Calculated properties

Within DFT-PBE, Al2 Cu1 Ni1 (#123) is found to have a heat of formation of -0.45 eV per atom.
Within PBE+D3(BJ), an atomically thin sheet of Pd1 S4 Se2 Ta2 (#12) (1 layer) is found to have a heat of formation of -0.75 eV per atom.
Within PET-OMat-S (machine-learned potential), a sheet of WMoS4 (Pm) (1 layer) (remark: doubtful: it includes the strain energy of another functional's geometry) is found to have a heat of formation of -0.86 eV per atom.
Within DFT-r2SCAN, NbWO4 (P-421m) (remark: doubtful: it includes the strain energy of another functional's geometry) is found to have a heat of formation of -2.43 eV per atom.
Al1 As1 Ga1 N1 (#156) was studied in DFT-PBE (remark: doubtful: it includes the strain energy of another functional's geometry), where its heat of formation equals -0.25 eV per atom.
Within PET-OMAD-S (machine-learned potential), N1 P1 Ti2 (#166) is found to have a heat of formation of -1.48 eV per atom.
ordered Hf₀.₂₅Ti₀.₇₅Si₂ (#38) was studied in PET-MAD-S 1.6 (machine-learned potential), where its heat of formation equals -0.54 eV per atom.
AlIn3 (Pm-3m) was studied in DFT-PBEsol (remark: doubtful: it includes the strain energy of another functional's geometry), where its heat of formation equals 0.13 eV per atom.
C6 Li1 (#191) was studied in MACE-MPA-0 (machine-learned potential), where its heat of formation equals -0.12 eV per atom.
Ti3VWSi3 (P6322) was studied in DFT-PBE, where its heat of formation equals -0.67 eV per atom.
Within DFT (LDA), Fe6 Ge1 Si5 Zr1 (#187) (remark: not the ground state; doubtful: it includes the strain energy of another functional's geometry) is found to have a heat of formation of -0.59 eV per atom.
Within revPBE, Ga1 In1 O3 (#161) is found to have a heat of formation of -1.50 eV per atom.
Within rVV10, Hf5 Mo2 N8 W1 (#6) (remark: doubtful: it includes the strain energy of another functional's geometry) is found to have a heat of formation of -1.11 eV per atom.
ordered W₀.₅Mo₀.₅Al₅ (#149) was studied in DFT-PBE, where its heat of formation equals -0.20 eV per atom.
Within rev-vdW-DF2, an atomically thin sheet of Hf1 O3 Sn1 (#148) (1 layer) is found to have a heat of formation of -2.73 eV per atom.
Within DFT-PBE, Cl1 F1 Na2 (#123) is found to have a heat of formation of -2.16 eV per atom.
ordered GaTe₀.₅Se₀.₅ (#8) was studied in MACE-MPA-0+D3(BJ) (machine-learned potential), where its heat of formation equals -0.43 eV per atom.
As2 Ga6 P1 Sb3 (#157) was studied in DFT-PBE, where its heat of formation equals -0.21 eV per atom.
Within PET-OMat-S (machine-learned potential), C1 Ge1 Sn2 (#160) is found to have a heat of formation of 0.64 eV per atom.
Ge1 S4 Sc2 (#119) was studied in DFT-PBE (remark: doubtful: it includes the strain energy of another functional's geometry), where its heat of formation equals -1.33 eV per atom.
Within DFT-PBE, Ag1 Au1 Cu2 In8 (#89) (remark: doubtful: it includes the strain energy of another functional's geometry) is found to have a heat of formation of -0.04 eV per atom.
Within DFT (LDA), WMoO6 (P4cc) is found to have a heat of formation of -2.39 eV per atom.
Within DFT-PBEsol, Ga3 O6 Ti1 (#146) is found to have a heat of formation of -2.15 eV per atom.
ordered CuTe₀.₅Se₀.₅ (#156) was studied in PBE+D3(BJ), where its heat of formation equals -0.02 eV per atom.
Within DFT-PBEsol, NbW2MoSi8 (Cmmm) is found to have a heat of formation of -0.52 eV per atom.
AgS (C2/c) was studied in PET-MAD-S 1.6 (machine-learned potential), where its heat of formation equals -0.05 eV per atom.
Within PET-OMat-S (machine-learned potential), ordered Ga₀.₅Al₀.₅As₀.₅Sb₀.₅ (#8) is found to have a heat of formation of -0.25 eV per atom.
Within DFT-r2SCAN, ordered LaAl₀.₅Ga₀.₅O₃ (#148) is found to have a heat of formation of -3.35 eV per atom.
Within DFT-PBEsol, Mg1 Pb4 S6 Sn1 (#10) (remark: doubtful: it includes the strain energy of another functional's geometry) is found to have a heat of formation of -0.65 eV per atom.
Co1 Ni2 Si6 (#71) was studied in DFT (LDA) (remark: doubtful: it includes the strain energy of another functional's geometry), where its heat of formation equals -0.46 eV per atom.
C1 Hf2 Si1 (#44) was studied in DFT-PBEsol, where its heat of formation equals -0.37 eV per atom.
Al3 Ni1 Ru1 (#107) was studied in DFT-PBE, where its heat of formation equals -0.60 eV per atom.